Computed values

We ran transition-state theory with Eckart tunneling on PBE0-D3(BJ)//ωB97X-D3(BJ) on the gas-phase oxidative addition NbCp(CO)3 + SiH2Cl2 → NbH(SiHCl2)Cp(CO)3 (remark: the same calculation in ωB97M-V missed its lab check on rates; in ωB97M-V at 300 °C it's limited by collisions, so only an upper bound; overstated, as the saddle lies below the reactants; may be far slower at low pressure) and found that its log₁₀ of the second-order rate constant (cm³ molecule⁻¹ s⁻¹) in the infinite-pressure limit at 100 °C is -9.6, its log₁₀ of the second-order rate constant (cm³ molecule⁻¹ s⁻¹) in the infinite-pressure limit at 200 °C is -9.5, its log₁₀ of the second-order rate constant (cm³ molecule⁻¹ s⁻¹) in the infinite-pressure limit at 300 °C is -9.5 and its log₁₀ of the second-order rate constant (cm³ molecule⁻¹ s⁻¹) in the infinite-pressure limit at 400 °C is -9.5. We ran transition-state theory with Eckart tunneling on ωB97M-V//ωB97X-D3(BJ) on the gas-phase conversion of MoCl<sub>3</sub>F<sub>2</sub> to MoCl<sub>2</sub>F<sub>3</sub> via protonolysis by HF with release of HCl (remark: this method missed its lab check on rates; overstated, as the saddle lies below the reactants) and found that its log₁₀ of the second-order rate constant (cm³ molecule⁻¹ s⁻¹) in the infinite-pressure limit at 100 °C is -12.6, its log₁₀ of the second-order rate constant (cm³ molecule⁻¹ s⁻¹) in the infinite-pressure limit at 200 °C is -12.7, its log₁₀ of the second-order rate constant (cm³ molecule⁻¹ s⁻¹) in the infinite-pressure limit at 300 °C is -12.8 and its log₁₀ of the second-order rate constant (cm³ molecule⁻¹ s⁻¹) in the infinite-pressure limit at 400 °C is -12.8. When the gas-phase ligand exchange PtH(CH3)2Cp + SiH4 → PtH2(CH3)Cp + SiH3CH3 is calculated with transition-state theory with Eckart tunneling on PBE0-D3(BJ)//ωB97X-D3(BJ) (remark: not checked against measurements), the log₁₀ of the second-order rate constant (cm³ molecule⁻¹ s⁻¹) in the infinite-pressure limit at 100 °C is -38.4, the log₁₀ of the second-order rate constant (cm³ molecule⁻¹ s⁻¹) in the infinite-pressure limit at 200 °C is -33.3, the log₁₀ of the second-order rate constant (cm³ molecule⁻¹ s⁻¹) in the infinite-pressure limit at 300 °C is -29.9 and the log₁₀ of the second-order rate constant (cm³ molecule⁻¹ s⁻¹) in the infinite-pressure limit at 400 °C is -27.6. When the gas-phase abstraction Si(CH3)3(N(CH3)2) + NH2 → Si(CH3)3(N(CH2)(CH3)) + NH3 is calculated with transition-state theory with Eckart tunneling on ωB97M-V//ωB97X-D3(BJ), the log₁₀ of the second-order rate constant (cm³ molecule⁻¹ s⁻¹) in the infinite-pressure limit at 100 °C is -14.9, the log₁₀ of the second-order rate constant (cm³ molecule⁻¹ s⁻¹) in the infinite-pressure limit at 200 °C is -14.6, the log₁₀ of the second-order rate constant (cm³ molecule⁻¹ s⁻¹) in the infinite-pressure limit at 300 °C is -14.4 and the log₁₀ of the second-order rate constant (cm³ molecule⁻¹ s⁻¹) in the infinite-pressure limit at 400 °C is -14.2. We ran transition-state theory with Eckart tunneling on PBE0-D3(BJ)//ωB97X-D3(BJ) on the homogeneous gas reaction in which SiH<sub>2</sub>Br<sub>2</sub> and AlH<sub>3</sub> swap ligands to yield SiH<sub>3</sub>Br and AlH<sub>2</sub>Br (remark: not checked against measurements; overstated, as the saddle lies below the reactants) and found that its log₁₀ of the second-order rate constant (cm³ molecule⁻¹ s⁻¹) in the infinite-pressure limit at 100 °C is -12.0, its log₁₀ of the second-order rate constant (cm³ molecule⁻¹ s⁻¹) in the infinite-pressure limit at 200 °C is -12.2, its log₁₀ of the second-order rate constant (cm³ molecule⁻¹ s⁻¹) in the infinite-pressure limit at 300 °C is -12.4 and its log₁₀ of the second-order rate constant (cm³ molecule⁻¹ s⁻¹) in the infinite-pressure limit at 400 °C is -12.5. When the homogeneous gas reaction in which BBr<sub>2</sub>CH<sub>2</sub>CH<sub>3</sub> and Zn(C<sub>2</sub>H<sub>5</sub>)<sub>2</sub> swap ligands to yield BBr(CH<sub>2</sub>CH<sub>3</sub>)<sub>2</sub> and Zn(C<sub>2</sub>H<sub>5</sub>)Br is calculated with transition-state theory with Eckart tunneling on PW6B95-D3(BJ)//ωB97X-D3(BJ) (remark: not checked against measurements; overstated, as the saddle lies below the reactants), the log₁₀ of the second-order rate constant (cm³ molecule⁻¹ s⁻¹) in the infinite-pressure limit at 100 °C is -16.1, the log₁₀ of the second-order rate constant (cm³ molecule⁻¹ s⁻¹) in the infinite-pressure limit at 200 °C is -16.1, the log₁₀ of the second-order rate constant (cm³ molecule⁻¹ s⁻¹) in the infinite-pressure limit at 300 °C is -16.1 and the log₁₀ of the second-order rate constant (cm³ molecule⁻¹ s⁻¹) in the infinite-pressure limit at 400 °C is -16.1. We ran transition-state theory with Eckart tunneling on CCSD(T)//ωB97X-D3(BJ) on the gas-phase abstraction reaction of Zn(CH<sub>3</sub>)<sub>2</sub> with NH<sub>2</sub> to give Zn(CH<sub>2</sub>)(CH<sub>3</sub>) and NH<sub>3</sub> (remark: this method's rates of abstraction were about tenfold off measurements; its basis overbinds saddles with such heavy atoms, so the barrier is probably too low) and found that its log₁₀ of the second-order rate constant (cm³ molecule⁻¹ s⁻¹) in the infinite-pressure limit at 100 °C is -16.6, its log₁₀ of the second-order rate constant (cm³ molecule⁻¹ s⁻¹) in the infinite-pressure limit at 200 °C is -15.8, its log₁₀ of the second-order rate constant (cm³ molecule⁻¹ s⁻¹) in the infinite-pressure limit at 300 °C is -15.3 and its log₁₀ of the second-order rate constant (cm³ molecule⁻¹ s⁻¹) in the infinite-pressure limit at 400 °C is -14.8. We ran transition-state theory with Eckart tunneling on r2SCAN-D4//ωB97X-D3(BJ) on the gas-phase abstraction reaction of TaCl<sub>5</sub> with GeH<sub>3</sub> to give TaCl<sub>4</sub> and GeH<sub>3</sub>Cl (remark: not checked against measurements; overstated, as the saddle lies below the reactants; strong spin-orbit coupling is left out) and found that its log₁₀ of the second-order rate constant (cm³ molecule⁻¹ s⁻¹) in the infinite-pressure limit at 100 °C is -10.8, its log₁₀ of the second-order rate constant (cm³ molecule⁻¹ s⁻¹) in the infinite-pressure limit at 200 °C is -11.4, its log₁₀ of the second-order rate constant (cm³ molecule⁻¹ s⁻¹) in the infinite-pressure limit at 300 °C is -11.8 and its log₁₀ of the second-order rate constant (cm³ molecule⁻¹ s⁻¹) in the infinite-pressure limit at 400 °C is -12.0. We ran transition-state theory with Eckart tunneling on PBE0-D3(BJ)//ωB97X-D3(BJ) on the gas-phase insertion TiCpCl3 + SiF2 → Ti(SiClF2)CpCl2 (remark: the same calculation in ωB97M-V missed its lab check on rates; overstated, as the saddle lies below the reactants; may be far slower at low pressure) and found that its log₁₀ of the second-order rate constant (cm³ molecule⁻¹ s⁻¹) in the infinite-pressure limit at 100 °C is -14.8, its log₁₀ of the second-order rate constant (cm³ molecule⁻¹ s⁻¹) in the infinite-pressure limit at 200 °C is -15.0, its log₁₀ of the second-order rate constant (cm³ molecule⁻¹ s⁻¹) in the infinite-pressure limit at 300 °C is -15.1 and its log₁₀ of the second-order rate constant (cm³ molecule⁻¹ s⁻¹) in the infinite-pressure limit at 400 °C is -15.1. When the gas-phase abstraction IrCl(CO)3 + CH3 → Ir(CO)3 + CH3Cl is calculated with transition-state theory with Eckart tunneling on PBE0-D3(BJ)//ωB97X-D3(BJ) (remark: not checked against measurements; strong spin-orbit coupling is left out), the log₁₀ of the second-order rate constant (cm³ molecule⁻¹ s⁻¹) in the infinite-pressure limit at 100 °C is -20.5, the log₁₀ of the second-order rate constant (cm³ molecule⁻¹ s⁻¹) in the infinite-pressure limit at 200 °C is -18.8, the log₁₀ of the second-order rate constant (cm³ molecule⁻¹ s⁻¹) in the infinite-pressure limit at 300 °C is -17.6 and the log₁₀ of the second-order rate constant (cm³ molecule⁻¹ s⁻¹) in the infinite-pressure limit at 400 °C is -16.8. We ran transition-state theory with Eckart tunneling on PBE0-D3(BJ)//ωB97X-D3(BJ) on the gas-phase abstraction reaction of Ti(CH<sub>3</sub>)Cl<sub>3</sub> with NH<sub>2</sub> to give Ti(CH<sub>2</sub>)Cl<sub>3</sub> and NH<sub>3</sub> (remark: not checked against measurements) and found that its log₁₀ of the second-order rate constant (cm³ molecule⁻¹ s⁻¹) in the infinite-pressure limit at 100 °C is -13.9, its log₁₀ of the second-order rate constant (cm³ molecule⁻¹ s⁻¹) in the infinite-pressure limit at 200 °C is -13.7, its log₁₀ of the second-order rate constant (cm³ molecule⁻¹ s⁻¹) in the infinite-pressure limit at 300 °C is -13.5 and its log₁₀ of the second-order rate constant (cm³ molecule⁻¹ s⁻¹) in the infinite-pressure limit at 400 °C is -13.4. We ran transition-state theory with Eckart tunneling on CCSD(T)//ωB97X-D3(BJ) on the gas-phase conversion of Ga(CH<sub>3</sub>)(OH)<sub>2</sub> to Ga(OH)<sub>3</sub> via protonolysis by H<sub>2</sub>O with release of CH<sub>4</sub> (remark: the same calculation in ωB97M-V missed its lab check on rates; its basis overbinds saddles with such heavy atoms, so the barrier is probably too low) and found that its log₁₀ of the second-order rate constant (cm³ molecule⁻¹ s⁻¹) in the infinite-pressure limit at 100 °C is -23.7, its log₁₀ of the second-order rate constant (cm³ molecule⁻¹ s⁻¹) in the infinite-pressure limit at 200 °C is -21.7, its log₁₀ of the second-order rate constant (cm³ molecule⁻¹ s⁻¹) in the infinite-pressure limit at 300 °C is -20.2 and its log₁₀ of the second-order rate constant (cm³ molecule⁻¹ s⁻¹) in the infinite-pressure limit at 400 °C is -19.1. When the gas-phase ligand exchange Ta(N(CH3)2)5 + AlH(CH3)2 → TaH(N(CH3)2)4 + Al(N(CH3)2)(CH3)2 is calculated with transition-state theory with Eckart tunneling on ωB97M-V//ωB97X-D3(BJ) (remark: not checked against measurements; in ωB97M-V at 300 °C it's limited by collisions, so only an upper bound; overstated, as the saddle lies below the reactants), the log₁₀ of the second-order rate constant (cm³ molecule⁻¹ s⁻¹) in the infinite-pressure limit at 100 °C is -9.5, the log₁₀ of the second-order rate constant (cm³ molecule⁻¹ s⁻¹) in the infinite-pressure limit at 200 °C is -9.5, the log₁₀ of the second-order rate constant (cm³ molecule⁻¹ s⁻¹) in the infinite-pressure limit at 300 °C is -9.4 and the log₁₀ of the second-order rate constant (cm³ molecule⁻¹ s⁻¹) in the infinite-pressure limit at 400 °C is -9.4. When the gas-phase ligand exchange TaH(CH3)2Cl2 + SiH4 → TaH2(CH3)Cl2 + SiH3CH3 is calculated with transition-state theory with Eckart tunneling on CCSD(T)//ωB97X-D3(BJ) (remark: not checked against measurements; its basis overbinds saddles with such heavy atoms, so the barrier is probably too low), the log₁₀ of the second-order rate constant (cm³ molecule⁻¹ s⁻¹) in the infinite-pressure limit at 100 °C is -27.5, the log₁₀ of the second-order rate constant (cm³ molecule⁻¹ s⁻¹) in the infinite-pressure limit at 200 °C is -24.7, the log₁₀ of the second-order rate constant (cm³ molecule⁻¹ s⁻¹) in the infinite-pressure limit at 300 °C is -22.9 and the log₁₀ of the second-order rate constant (cm³ molecule⁻¹ s⁻¹) in the infinite-pressure limit at 400 °C is -21.6. We ran transition-state theory with Eckart tunneling on r2SCAN-D4//ωB97X-D3(BJ) on the gas-phase conversion of Ga(CH<sub>3</sub>)<sub>2</sub>(NH<sub>2</sub>) to Ga(CH<sub>3</sub>)(NH<sub>2</sub>)<sub>2</sub> via protonolysis by NH<sub>3</sub> with release of CH<sub>4</sub> (remark: the same calculation in ωB97M-V missed its lab check on rates) and found that its log₁₀ of the second-order rate constant (cm³ molecule⁻¹ s⁻¹) in the infinite-pressure limit at 100 °C is -23.3, its log₁₀ of the second-order rate constant (cm³ molecule⁻¹ s⁻¹) in the infinite-pressure limit at 200 °C is -21.3, its log₁₀ of the second-order rate constant (cm³ molecule⁻¹ s⁻¹) in the infinite-pressure limit at 300 °C is -19.8 and its log₁₀ of the second-order rate constant (cm³ molecule⁻¹ s⁻¹) in the infinite-pressure limit at 400 °C is -18.7. When the Cu(C<sub>2</sub>H<sub>5</sub>)(acac) + Al(C<sub>2</sub>H<sub>5</sub>)<sub>2</sub>(acac) product channel of the gas-phase Cu(acac)2 + Al(C<sub>2</sub>H<sub>5</sub>)<sub>3</sub> reaction (acac: acetylacetonate) is calculated with transition-state theory with Eckart tunneling on PW6B95-D3(BJ)//ωB97X-D3(BJ) (remark: not checked against measurements; a far lower saddle may exist; overstated, as the saddle lies below the reactants), the log₁₀ of the second-order rate constant (cm³ molecule⁻¹ s⁻¹) in the infinite-pressure limit at 100 °C is -14.2, the log₁₀ of the second-order rate constant (cm³ molecule⁻¹ s⁻¹) in the infinite-pressure limit at 200 °C is -14.7, the log₁₀ of the second-order rate constant (cm³ molecule⁻¹ s⁻¹) in the infinite-pressure limit at 300 °C is -15.0 and the log₁₀ of the second-order rate constant (cm³ molecule⁻¹ s⁻¹) in the infinite-pressure limit at 400 °C is -15.2.